DFT results

Within ωB97M-V//PBE0-D3(BJ), the gas-phase reaction Ti(NMe2)3(NEt2) → TiH(NMe2)3 + EtN=CHMe (remark: not checked against measurements) is found to have a ΔH^‡(298 K), single step of 176.5 kJ/mol, a Gibbs activation energy of the one-step reaction at 298 K and 1 bar of 182 kJ/mol, a Gibbs activation energy of the one-step reaction at 500 K and 1 bar of 184 kJ/mol and a Gibbs activation energy of the one-step reaction at 700 K and 1 bar of 186 kJ/mol. A Si atom (bonded to 1 H at 1.49 Å and 3 Si at 2.32 to 2.33 Å; bonded to the added H; 5.4 Å into the Si from the interface) at a Si vacancy with added 2 H (charge +1; spin moment 1 μB; 3.8 Å into the Si from the interface) in a stack of Si(001)–Si₃N₄ interface was studied in r²SCAN ΔSCF on HSE06 geometries (remark: atoms' shifts narrowly missed their lab check; one small model of the interface; the mean of any spin-split line; the frozen core made Si's shifts 12% too large in test molecules), where its silicon 2p core-electron binding energy relative to its average inside the Si with the defect absent equals 0.08 eV. the gas-phase ion-pair formation e⁻ + LuMe2 → LuMe⁺ + CH3⁻ + e⁻ was studied in B2GP-PLYP-D3(BJ)//ωB97X-D3(BJ) (remark: not checked against measurements), where its 0 K thermochemical threshold energy equals 8.48 eV. Pca2₁ ZrO₂ with 6.25% Ce on the cation sites ((111) film at -3% biaxial strain, one quasi-random Zr30Ce2O64 cell, uniform polarization reversal with the polar and spacer layers swapping roles) was studied in r²SCAN+rVV10 (remark: not checked against measurements; the path passes a structure below both polar states), where its barrier height for polarization switching equals 10.9 meV per formula unit. Within harmonic transition-state theory on r²SCAN+rVV10//rev-vdW-DF2, CH₃CCH* dissociation to CH₃CC* + H* at the (101̄1) surface of ruthenium (remark: the same calculation in rev-vdW-DF2 missed its lab check on barriers) is found to have a log10(k1/s⁻¹), forward step, T = 200 °C of 9.2, a log10(k1/s⁻¹), forward step, T = 300 °C of 10.0, a log10(k1/s⁻¹), forward step, T = 400 °C of 10.5, a log10 of the reverse rate coefficient in s⁻¹ per surface site at 300 °C, for unit coverages of the reacting species of 5.1 and a log10 of the probability of reaction per surface impingement from the gas at 300 °C of 0.0. CF₄ on fluorinated α-Al₂O₃(0001), bridging F density 15.3 × 10¹⁴ cm⁻² (coverage 0.73 per nm², intact) was studied in RPBE-D3//r²SCAN+rVV10 (remark: not checked against measurements), where its adsorption energy (negative if bound) equals -0.11 eV. Within RPBE//r²SCAN+rVV10, a neutral Al atom on Ga's site in H-covered GaN(0001)-2×2 with N adatoms (1.05 nm² cell) (remark: r2SCAN+rVV10 missed its lab check) is found to have a segregation energy from the fifth atomic layer to the top atomic layer (a covered site) (negative if favourable) of 0.42 eV, a segregation energy from the fifth atomic layer to the top atomic layer (a site that bears an adatom) (negative if favourable) of 0.24 eV and an E_seg (atomic layer 5 → 3, negative if favorable) of -0.02 eV. Within r²SCAN+rVV10, CH₄ adsorption on chlorinated monoclinic HfO₂(1̄11) bearing 2.3 μ1-Cl and 6.9 μ2-Cl per nm² (coverage 0.76 per nm², intact) is found to have a surface distortion energy of 0.00 eV, a distortion energy of the adsorbate, E_dist,ads of 0.00 eV, an interaction energy between the deformed adsorbate and the deformed surface of -0.15 eV, an adsorption energy contribution from nonlocal vdW correlation of -0.10 eV, an adsorption-induced change in zero-point energy of 0.03 eV and a largest harmonic wavenumber of the adsorbed species of 3144 1/cm.